Calculated properties

NH₂NH(ads) → NHNH(ads) + H(ads) on Rh(111) at a F precoverage of 11.9 nm⁻², supercell area of 1.01 nm² by RPBE//rev-vdW-DF2 (remark: not checked against measurements) → ΔE of reaction with adsorbates at infinite separation 1.41 eV
bare Si0.5Ge0.5(100), with buckled dimers (p(2×2)), reaction PH2(tBu) → PH2* + tBu* (PH2(tBu) = (tert-butyl)phosphine), 1.22 nm² cell by rev-vdW-DF2//r2SCAN+rVV10 (remark: not checked against measurements; one random arrangement of the alloy) → energy of the adsorbed products relative to the separated reactants -1.48 eV
the reaction CH3CH2OH* + Cl* → CH3CH2O* + HCl* on Ru(0001) by r2SCAN+rVV10//rev-vdW-DF2 (remark: not checked against measurements) → ΔE of reaction with adsorbates at infinite separation 1.35 eV
CH₂C(CH)CH₂* → CH₂C(C)CH₂* + H* on Mo(111) by r2SCAN+rVV10//rev-vdW-DF2 (remark: not checked against measurements) → ΔE of reaction with adsorbates at infinite separation -0.56 eV